DFT results

We ran PBEsol on tetragonal NbZrO4 (P4/mmm) and found that its volume per atom is 10.5 A^3/atom.
We ran PBE+U on trigonal VMn2Na3O8 (P-3m1) and found that its max. atomic spin moment ms is 3.010 Bohr magnetons.